## fluoborite (Mg3(BO3)F3)
r2SCAN+rVV10 results
bulk modulus K: 119 GPa

## Cd3 K1 Na1 O6 Pb1 (P3112)
r2SCAN meta-GGA results
bulk modulus K: 104 GPa

## Ti4SiP3 (P-6m2)
DFT (PBEsol) results
bulk modulus K: 143 GPa

## Hf3 O8 Zr1 (I-42m)
r2SCAN meta-GGA results
bulk modulus K: 197 GPa